DFT results

formula, space group, system, theory, remark, result
perovskite-type SrTiO3 in which niobium replaces 1 of the titanium atoms and nitrogen replaces 1 of the oxygen atoms in 4 formula units, -, "lowest-energy configuration found, zero stress, space group P4", LDA, not checked against measurements, theoretical band gap 1.71 eV
a regular Si-Si bond with added H near the interface of nitrided SiO2 on Si(001), -, 1.2 Å into the Si from interface 1, HSE06, one site in one model, "net spin moment (charge state -1) 0.00 μB; length of the H atom's shortest bond, to Si (charge state -1) 1.495 Å; intrinsic atomic orbital (IAO) charge of the H atom (charge state -1) -0.12 e"
monoclinic (P21/c) HfO2 with N on 3.12% of the anion sites and F on 3.12% of the anion sites, -, "Hf32O60N2F2 periodic cell, no epitaxial constraint, relaxed lattice", PBEsol, -, mean static permittivity (at fixed strain) 18.0; lowest principal static permittivity (at fixed strain) 15.2; middle principal static permittivity (at fixed strain) 18.9; highest principal static permittivity (at fixed strain) 20.0
the Σ25 (430)[001] symmetric tilt grain boundary in fcc Rh, -, -, PBEsol, not checked against measurements, work of separation 4.47 J/m²
Hf(NEtMe)4 adsorbed on bare AlN(10-10), -, "coverage 0.59 × 10¹⁴ cm⁻², molecular state", ωB97M-V//r²SCAN+rVV10, "not checked against measurements; partly dissociated, with a bond stretched by over 18%; at best metastable, as a reacted form is lower in r2SCAN+rVV10", adsorption energy (negative if bound) -5.88 eV
gaseous [GaI3]2, -, name: gallium triiodide dimer, ωB97M-V//ωB97X-D3(BJ), -, vertical ionization energy 9.20 eV
C segregated at the Σ9 (114)[1-10] symmetric tilt grain boundary in bcc W, -, areal solute density 1/0.85 nm⁻², PBEsol, only its sign in r2SCAN was checked against measurements, Rice-Wang change in the work of separation per solute atom (negative if embrittling) (solute left where the cleavage finds it) 0.41 eV
"O-deficient, Nd-doped monoclinic HfO2 (P21/c), 18.8% of cation sites holding Nd and 4.69% of O sites empty for charge neutrality", -, "stress-free, Hf26Nd6O61 SQS supercell, one configuration", r²SCAN+rVV10, -, density 9.382 g/cm³; effective polar phonon frequency 310 cm-1
anatase TiO2, -, Au_{i}, DD-RSH-CAM, this charge state isn't settled, "distance from the Au atom to its nearest neighbour, O (charge +3) 1.96 Å; distance from the Au atom to its nearest neighbour, O (charge +1) 2.04 Å"
the reaction O2* → 2 O* on Sc/Si-terminated ScSi(010) (axes c < a < b), -, -, harmonic transition-state theory on RPBE//rev-vdW-DF2, the program warned about an electronic state; it probably has a faster way to split, "log10 of the forward rate constant in s⁻¹ (200 °C) 9.3; log10 of the forward rate constant in s⁻¹ (300 °C) 10.0; log10 of the forward rate constant in s⁻¹ (400 °C) 10.4; log10 of the backward rate constant in s⁻¹ (300 °C, per site at unit coverages) -24.0; log10 of the reaction probability per collision from the gas (300 °C) 0.0"
clean (110) facet of Mo, -, "reaction MoCl5 → MoCl4* + Cl* at a full inhibitor layer of tris(dimethylamino)(methyl)silane (bound by SiMe(NMe2)3 → SiC5H15N2* + C2H6N*; 1.3 per nm²), 1.54 nm² surface unit cell, gas-phase pressure of 10 Pa", transition-state theory on optB88-vdW//r²SCAN+rVV10, "not checked against measurements; an upper limit; the adsorbed precursor is ionized, so this holds only at about one per cell; the inhibitors move aside, over an unknown barrier; with estimated vibrations", "log10 of the net rate per site in s⁻¹, ignoring competing reactions (250 °C) 4.1; log10 of the net rate per site in s⁻¹, ignoring competing reactions (400 °C) 2.1; log10 of the net rate per site in s⁻¹, ignoring competing reactions (550 °C) -0.8"
cubic BAs, F-43m, "interstitial Zn, charge +2, no free-carrier scattering, 1e20 defects/cm³", PBEsol (partly with r²SCAN force constants) + T-matrix and Boltzmann transport, the same calculation in r2SCAN missed its lab check on dopants that give free carriers, mean phonon-defect scattering rate from the force-constant change alone (1.5 THz) 0.13 ns⁻¹; mean phonon-defect scattering rate from the force-constant change alone (2 THz) 0.47 ns⁻¹; mean phonon-defect scattering rate from the force-constant change alone (3 THz) 3.9 ns⁻¹; mean phonon-defect scattering rate from the force-constant change alone (4 THz) 31 ns⁻¹; mean phonon-defect scattering rate from the force-constant change alone (6 THz) 75 ns⁻¹; mean phonon-defect scattering rate from the force-constant change alone (8 THz) 65 ns⁻¹